Simulation summary

At the RPBE-D3//r²SCAN+rVV10 level, SiMe3Cl adsorbed on α-quartz SiO2(0001) with 9.7 geminal silanols per nm² (0.70 intact molecules per nm²) (remark: the same calculation in r2SCAN+rVV10 missed its lab check) shows an adsorption energy, negative when adsorption is favourable of -0.33 eV.
According to rev-vdW-DF2//r²SCAN+rVV10, Si(nPr)(OMe)3 adsorbed on Si(100)-(2×1), with one H on each dimer atom (coverage 0.42 per nm², intact) (remark: not checked against measurements) has an adsorption energy, negative when adsorption is favourable of -0.49 eV.
According to RPA+rSE@PBEsol//r²SCAN+rVV10, ZnEt2 adsorbed on hydroxylated α-Al2O3(0001), with 15.3 bridging OH per nm² (coverage 0.73 per nm², intact) (remark: not checked against measurements) has an adsorption energy, negative when adsorption is favourable of -0.83 eV.